Computed values

ordered Sr0.5Ca0.5CO3 in Pmc2_1, holes
functional: r²SCAN + spin-orbit coupling
S at carrier concentration 1e+18 cm⁻³ and T = 900 K: 827 μV/K
S at carrier concentration 1e+19 cm⁻³ and T = 900 K: 629 μV/K
S at carrier concentration 1e+20 cm⁻³ and T = 900 K: 430 μV/K
S at carrier concentration 1e+21 cm⁻³ and T = 900 K: 231 μV/K

CaCu3Ru4O12 in Im-3
functional: r2SCAN meta-GGA
remark: without LO-TO splitting
ω_max(Γ): 605 cm⁻¹

Fr2Ti2O5 in C2/m
functional: r²SCAN+U
square root of the per-axis mean-square displacement (MSD) of Fr at 0 K: 0.039 angstrom
square root of the per-axis mean-square displacement (MSD) of Ti at 0 K: 0.039 angstrom
square root of the per-axis mean-square displacement (MSD) of O at 0 K: 0.064 angstrom

TeO2 in P-1, holes
functional: r²SCAN + spin-orbit coupling
S at carrier concentration 1e+18 cm⁻³ and T = 900 K: 782 μV/K
S at carrier concentration 1e+19 cm⁻³ and T = 900 K: 583 μV/K
S at carrier concentration 1e+20 cm⁻³ and T = 900 K: 384 μV/K
S at carrier concentration 1e+21 cm⁻³ and T = 900 K: 182 μV/K

La2InGaO6 in P21/c
functional: r2SCAN meta-GGA
highest lattice vibrational frequency: 651 cm⁻¹
mean phonon frequency: 298 cm⁻¹
Debye characteristic temperature from the first moment of the phonon spectrum: 571 K
widest gap in the phonon density of states: 23 cm⁻¹
zero-point energy: 55.4 meV per atom
specific heat at constant volume at 298 K: 0.367 J g⁻¹ K⁻¹

BaB2S3O13 in Pnma
functional: r2SCAN meta-GGA
computed smallest direct band-gap energy E_g,dir: 7.31 eV

NaInO2 (sodium indate) in R-3m, T = 600 K
functional: r2SCAN meta-GGA
frequency ω at which the normalized cumulative κ_L of 100 nm grains reaches 50%: 111 cm⁻¹
frequency ω at which the normalized cumulative κ_L of 100 nm grains reaches 90%: 215 cm⁻¹

Ho(TeO3)Cl in Pnma, T = 600 K
functional: r2SCAN meta-GGA
phonon frequency below which 50% of the heat is carried: 42 cm⁻¹
phonon frequency below which 90% of the heat is carried: 197 cm⁻¹